{"compound": "amorphous-phase InGaZnO4", "system": "Ga atom (with a share of the trapped electrons; neighbours O at 1.89, 1.89 and 2.02 Å; nearest metal Zn at 2.38 Å; 1.96 Å from the defect) at an O vacancy (charge 0; the missing O was bonded to 1 In, 1 Ga and 2 Zn; nearest metals Zn at 1.5 Å, Ga at 2.0 Å, Zn at 2.3 Å, In at 2.9 Å and Ga at 3.3 Å)", "method": "r2SCAN meta-GGA", "remark": "a learned potential made the glass", "change in s-orbital occupation in the atomic sphere relative to the same atom in the defect-free structure": 0.16}
{"compound": "amorphous In-Ga-Zn-O (In:Ga:Zn = 2:1:1)", "system": "In atom (with a share of the trapped electrons; neighbours O at 2.09, 2.13, 2.21 and 2.22 Å; nearest metal In at 2.84 Å; 2.54 Å from the defect) at interstitial H (charge -1; as a hydroxyl; nearest metals Ga at 2.4 Å, In at 2.5 Å, In at 2.6 Å, Zn at 2.7 Å and In at 3.0 Å)", "method": "r2SCAN meta-GGA", "remark": "a learned potential made the glass; it may ionize in a larger cell; metals trap two of the electrons, and in HSE06 such forms are almost never as stable as charge +1", "change in s-orbital occupation in the atomic sphere relative to the same atom in the defect-free structure": 0.05}
{"compound": "amorphous In-Ga-Zn-O (In:Ga:Zn = 4:2:3)", "system": "In atom (with a share of the trapped electrons; neighbours O at 2.13, 2.31, 2.35 and 2.35 Å; nearest metal Zn at 2.99 Å; 1.78 Å from the defect) at an O vacancy (charge 0; the missing O was bonded to 3 In and 1 Zn; nearest metals In at 1.8 Å, Zn at 1.8 Å, In at 2.5 Å, In at 3.1 Å and Zn at 3.6 Å)", "method": "r2SCAN meta-GGA", "remark": "a learned potential made the glass", "change in s-orbital occupation in the atomic sphere relative to the same atom in the defect-free structure": 0.15}